Calculated properties

At the PET-OMAD-S (machine-learned potential) level, cubic intermetallic LiHfCu$_{4}$ (F$\bar{4}$3m, No. 216) shows a longitudinal sound velocity v$_{l}$ (polycrystalline) of 4.645 km s⁻¹, a transverse wave speed c$_{T}$ in a polycrystalline solid of 2.508 km s⁻¹ and a Debye temperature from elastic constants of 351.1 K.
At the DFT-PBEsol level, MgLa2GaN (P4/mmm) shows an atomic volume of 22.0 Å3/atom.
According to MACE-MPA-0 (machine-learned potential), Ti4RhCu (Cmmm) has an atomic volume of 15.3 Å3/atom.
At the PET-MAD-S 1.6 (machine-learned potential) level, trigonal NbWGeC$_{3}$ (P3m1, No. 156) shows a shear modulus (VRH average) of 73.29 GPa, a Young's modulus E in the Hill approximation of 194.9 GPa, a C$_{11}$ of 289.5 GPa, a C$_{12}$ of 108.4 GPa, a C$_{13}$ of 142.0 GPa and a C$_{33}$ of 379.3 GPa.
At the r2SCAN+D3(BJ) level, monoclinic BiTaO$_{4}$ (bismuth tantalate) (Cm, No. 8) shows a ΔH$_{f}$ of -2.35 eV per atom.
At the SevenNet-0 (machine-learned potential) level, Cu2MnSiSe4 (I-42m) (+1.6% biaxial strain in the (001) plane, other dimensions held) shows an E(ε) − E(0) of 4.479 meV/atom and a mean in-plane stress (negative in compression) of 1.974 GPa.
At the WC level, tetragonal ordered Sc$_{0.25}$Ga$_{0.5}$Al$_{0.25}$N (P$\bar{4}$2m, No. 111) ((100) in-plane biaxial strain of -0.8%) shows a calculated direct gap E$_{g}$,dir of 2.837 eV.
At the r2SCAN-L level, orthorhombic intermetallic CoPt$_{2}$ (Immm, No. 71) (in the RhPt$_{2}$ lattice) shows a calculated band gap E$_{g}$ of 0.00 eV.
According to HSE06+D3(BJ), triclinic ordered ZrS$_{2}$Br$_{1.5}$Cl$_{0.5}$ (P1, No. 1) has a calculated band gap E$_{g}$ of 2.26 eV.
At the DFT-r2SCAN level, orthorhombic Cu$_{2}$CdPbS$_{2}$Te$_{2}$ (Fmm2, No. 42) (2 GPa) shows a unit cell dimension a of 8.284 Å, a lattice parameter b of 8.359 Å, a c-axis length of 11.78 Å, a calculated density of 6.239 g/cm³ and a nearest-neighbor distance averaged over all atoms of 2.434 Å.
According to DFT-HSE06, monoclinic ordered Cs0.5KRb0.5AuP (Pm, No. 6) (+2% biaxial strain in the (001) plane, other dimensions held) has a calculated direct gap E$_{g}$,dir of 1.496 eV, an E(ε) − E(0) of 2.981 meV/atom and a mean in-plane stress (negative in compression) of 0.715 GPa.
At the M06-SX level, monoclinic ordered Hg$_{0.5}$Zn$_{0.5}$S$_{0.25}$Te$_{0.75}$ (Pm, No. 6) shows a calculated band gap E$_{g}$ of 0.35 eV.
At the DFT-r2SCAN level, rhombohedral radium strontium fluoride (RaSrF$_{2}$) (R$\bar{3}$m, No. 166) shows a calculated density of 4.825 g/cm³, a nearest-neighbor distance averaged over all atoms of 2.517 Å, a unit cell dimension a of 4.580 Å, a c-axis length of 19.98 Å and a ⟨d$_{NN}$⟩ (Ra site, 6-fold coordination) of 2.795 Å.
According to SCAN0, monoclinic Sn$_{3}$Zn$_{3}$Te$_{5}$Se (Cm, No. 8) has a calculated direct gap E$_{g}$,dir of 1.546 eV.
According to DFT-PBEsol, tetragonal copper cadmium titanium sulfide (Cu$_{2}$CdTiS$_{4}$) (I$\bar{4}$2m, No. 121) (-1.5% uniaxial deformation along [100], cell otherwise fixed) (remark: doubtful) has an average high-frequency dielectric constant of 11.25 and a zero-frequency electronic refractive index (directional average) of 3.354.
According to DFT-r2SCAN, monoclinic Li$_{2}$AcBSeS$_{3}$ (Cm, No. 8) has an average high-frequency dielectric constant of 5.452 and a zero-frequency electronic refractive index (directional average) of 2.335.